First-principles data

r²SCAN+D3(BJ) run on SnTe2 (P42/nmc) finished: shear modulus (VRH average) = 9.50 GPa, Young's modulus E in the Hill approximation = 25.21 GPa, stiffness matrix element C11 = 63.34 GPa, stiffness matrix element C12 = 9.58 GPa, stiffness matrix element C13 = 16.75 GPa, stiffness matrix element C33 = 24.10 GPa
r²SCAN run on wolframite-type ScNbO4 (No. 13), Mo substitutional on Nb, substitution level 1/4 finished: energy of substitution = 3.4 eV
r²SCAN+rVV10 run on antifluorite Mg2C, Cl substitutional on C, substitution level 1/16 finished: computed largest energy gap near the Fermi level = 0.674 eV, computed energy of the lowest unoccupied state relative to the highest occupied state = 0.000 eV
PBEsol run on Ta12RhAuSb2 (No. 25) finished: average DOS within approximately ±0.4 eV of the Fermi level = 0.825 states/eV per atom, mixing enthalpy with respect to P-4m2 Ta6RhSb and P-4m2 Ta6AuSb = -1.798 meV per atom
r²SCAN run on In4N2AsSb (No. 25) finished: average DOS within approximately ±0.4 eV of the Fermi level = 0.187 states/eV per atom
r²SCAN run on TaTi2Fe (Ama2) finished: ρ_calc = 9.073 g/cm3, mean nearest-neighbour (NN) spacing = 2.498 Å, a-axis length = 5.034 Å, b = 6.667 Å, c lattice constant = 7.253 Å, mean bond length at the Ta site for 14-fold coordination = 2.884 Å
HSE06 run on WRh3 (No. 194), Cd substitutional on Rh, substitution level 1/18 finished: average DOS within approximately ±0.4 eV of the Fermi level = 0.477 states/eV per atom
HSE12 run on Ti2SbS (No. 160), neutral Sb-site vacancy, 52-site supercell finished: average DOS within approximately ±0.4 eV of the Fermi level = 0.436 states/eV per atom